Computed values

WBe₃ZnN₄ [R3m] / r²SCAN / ρ: 7.26 g/cm³ / energy above the lowest-energy combination of other phases: 85 meV per atom / cohesive energy: 5.26 eV per atom
Au₂CSe [Cmcm] / r2SCAN+rVV10 / ρ: 11.54 g/cm³ / energy above the lowest-energy combination of other phases: 206 meV per atom / cohesive energy: 4.35 eV per atom / density of states at the Fermi level: 0.28 per eV per atom
MoTi₂As₅ [P6̄m2] / r2SCAN+rVV10 / ρ: 6.10 g/cm³ / energy above the lowest-energy combination of other phases: 193 meV per atom / cohesive energy: 4.37 eV per atom / density of states at the Fermi level: 0.47 per eV per atom
NiIn4C2 [P-3] / r²SCAN / ρ: 6.64 g/cm³ / energy above the lowest-energy combination of other phases: 35 meV per atom / density of states at the Fermi level: 0.30 per eV per atom
OsSb₂O₆ [C2/c] / r²SCAN / ρ: 7.74 g/cm³ / energy above the lowest-energy combination of other phases: 31 meV per atom / cohesive energy: 4.68 eV per atom
BiTa₇ [F4₁32], spin polarization neglected / r²SCAN / ρ: 16.19 g/cm³ / cohesive energy: 7.22 eV per atom / density of states at the Fermi level: 0.835 per eV per atom
Ir₉Rh₃Fe₄ [Pm3̄m] / r²SCAN / ρ: 17.14 g/cm³ / energy above the lowest-energy combination of other phases: 32 meV per atom / cohesive energy: 6.29 eV per atom / density of states at the Fermi level: 0.82 per eV per atom
CuSiO [C2] / r²SCAN / ρ: 4.15 g/cm³ / energy above the lowest-energy combination of other phases: 112 meV per atom / cohesive energy: 5.23 eV per atom / density of states at the Fermi level: 0.18 per eV per atom
TlTiPd₂ [Fm3̄m] / r²SCAN / ρ: 11.47 g/cm³ / energy above the lowest-energy combination of other phases: 126 meV per atom / cohesive energy: 4.10 eV per atom / density of states at the Fermi level: 0.83 per eV per atom
TaC2O6 [P-4] / r2SCAN+rVV10 / ρ: 4.28 g/cm³ / energy above the lowest-energy combination of other phases: 58 meV per atom / cohesive energy: 6.51 eV per atom
CrFeCuO₃ [Cmcm] / r2SCAN+U / ρ: 6.12 g/cm³ / energy above the lowest-energy combination of other phases: 329 meV per atom / density of states at the Fermi level: 0.18 per eV per atom
Y₃CaRb₃Te₇ [P3m1] / BEEF-vdW / ρ: 4.50 g/cm³ / energy above the lowest-energy combination of other phases: 33 meV per atom
Mn3CoP3 [Pm] / r2SCAN+rVV10 / ρ: 6.06 g/cm³ / energy above the lowest-energy combination of other phases: 48 meV per atom / cohesive energy: 4.29 eV per atom / density of states at the Fermi level: 0.36 per eV per atom
Bi₂O₃ [Cmcm] / r²SCAN / ρ: 10.00 g/cm³ / energy above the lowest-energy combination of other phases: 190 meV per atom / cohesive energy: 3.71 eV per atom [experiment: Bi2O3 (P21/c): cohesive energy 1735.6 kJ/mol (298 K, standard enthalpy of atomisation); Bi2O3 (monoclinic, P21/c): density 9200 kg/m³]
TiMg₃ScSb₄ [P3m1] / r2SCAN+rVV10 / ρ: 4.89 g/cm³ / energy above the lowest-energy combination of other phases: 59 meV per atom / cohesive energy: 3.46 eV per atom / density of states at the Fermi level: 0.17 per eV per atom
FeMoC [Pna2₁] / r²SCAN / ρ: 8.03 g/cm³ / cohesive energy: 5.84 eV per atom / density of states at the Fermi level: 0.643 per eV per atom
RuInO₄ [P2₁/c] / r²SCAN / ρ: 6.61 g/cm³ / energy above the lowest-energy combination of other phases: 5 meV per atom / cohesive energy: 4.71 eV per atom
Ni₃VP₃ [Pnma] / r2SCAN+rVV10 / ρ: 6.31 g/cm³ / energy above the lowest-energy combination of other phases: 47 meV per atom / cohesive energy: 4.93 eV per atom / density of states at the Fermi level: 0.30 per eV per atom
TiGa₂CoO₆ [Pnnm] / r2SCAN+U / ρ: 5.44 g/cm³
CaMo4Au2 [R-3m] / r²SCAN / ρ: 10.37 g/cm³ / cohesive energy: 4.70 eV per atom / density of states at the Fermi level: 0.582 per eV per atom
WMn₄O₅ [I4/m] / r2SCAN+U / ρ: 7.26 g/cm³ / energy above the lowest-energy combination of other phases: 306 meV per atom / density of states at the Fermi level: 0.03 per eV per atom
Ga2IrO6 [P21212] / r²SCAN / ρ: 7.75 g/cm³ / cohesive energy: 4.69 eV per atom
CuBaB₂O₅ [C2] / r2SCAN+U / ρ: 4.24 g/cm³ / energy above the lowest-energy combination of other phases: 13 meV per atom
TiGa₂BaO₆ [P1] / r²SCAN / ρ: 4.80 g/cm³ / energy above the lowest-energy combination of other phases: 127 meV per atom / cohesive energy: 5.57 eV per atom